Computed values

crystal	symmetry	case	theory	remark	result
Pd3Ni3GeSi5	P4mm	neutral O interstitial, 48-atom cell, from the pure elements	optPBE-vdW	doubtful: it includes the strain energy of another functional's geometry	formation energy E_f 0.70 eV
HfTi3Pd2	P4mm	(110) surface, 4.4 Å film	hybrid DFT (HSE06)	doubtful: it includes the strain energy of another functional's geometry	γ_surf 1.96 J/m²